{"formula": "Si dangling bond (backed by two O and one Si) with B in place of the Si near the interface of SiO2 on Si0.75Ge0.25(110) strained to Si", "case": "1.4 Å into the amorphous SiO2 from interface 1", "xc": "HISS", "remark": "one site in one model; not checked against measurements", "passivation reaction energy (negative if exothermic) exchanging atoms with α-rhombohedral B and Si (Fermi level at mid-gap of Si0.75Ge0.25) [eV]": -1.01}
{"formula": "Si dangling bond (backed by two Ge and one Si) with B in place of the Si near the interface of HfO2/SiO2 on Si0.75Ge0.25(001) strained to Si", "case": "0.6 Å into the Si0.75Ge0.25 from interface 4, the lower (001) face of Si0.75Ge0.25 against SiO2", "xc": "HISS", "remark": "one site in one model; not checked against measurements", "passivation reaction energy (negative if exothermic) exchanging atoms with α-rhombohedral B and Si (Fermi level at mid-gap of Si0.75Ge0.25) [eV]": 0.71}
{"formula": "B_Si at a Si dangling-bond site backed by three C atoms near the SiO₂/4H-SiC{0001} interface", "case": "0.8 Å into the 4H-SiC from interface 1, the Si face, (0001), of 4H-SiC against SiO2", "xc": "HSE06", "remark": "one site in one model; not checked against measurements", "passivation reaction energy (negative if exothermic) exchanging atoms with α-rhombohedral B and Si (Fermi level at mid-gap of 4H-SiC) [eV]": -0.42}
{"formula": "Si dangling bond (backed by two N and one O) with B in place of the Si near the interface of Si4O5N2 on Si(001)", "case": "1.9 Å into the amorphous Si4O5N2 from interface 1", "xc": "r2SCAN", "remark": "one site in one model; not checked against measurements", "passivation reaction energy (negative if exothermic) exchanging atoms with α-rhombohedral B and Si (Fermi level at mid-gap of Si) [eV]": -0.28}
{"formula": "Si dangling bond (backed by two Si and one O) with B in place of the Si near the interface of HfO2/SiO2 on Si(001)", "case": "0.6 Å into the Si from interface 1, the upper (001) face of Si against SiO2", "xc": "HISS", "remark": "one site in one model; not checked against measurements", "passivation reaction energy (negative if exothermic) exchanging atoms with α-rhombohedral B and Si (Fermi level at mid-gap of Si) [eV]": -0.30}
{"formula": "Si dangling bond (backed by two Si and one O) with B in place of the Si near the interface of Al2O3 on Si(001)", "case": "0.6 Å into the Si from interface 2, the lower (001) face of Si against Al2O3", "xc": "HSE06", "remark": "one site in one model; not checked against measurements", "passivation reaction energy (negative if exothermic) exchanging atoms with α-rhombohedral B and Si (Fermi level at mid-gap of Si) [eV]": -0.23}
{"formula": "a Si dangling bond (backed by three Si) with B in place of the Si near the interface of HfO2 on Si(001)", "case": "0.6 Å into the Si from interface 1, the upper (001) face of Si against HfO2", "xc": "HSE06", "remark": "one site in one model; not checked against measurements", "passivation reaction energy (negative if exothermic) exchanging atoms with α-rhombohedral B and Si (Fermi level at mid-gap of Si) [eV]": 0.64}